Crystal & Symmetry & Functional & Cell volume per atom [Å^3/atom] \\
\hline
CuIr₃Hf₂Si₄ & P4̄m2, tetragonal & r2SCAN & 15.3 \\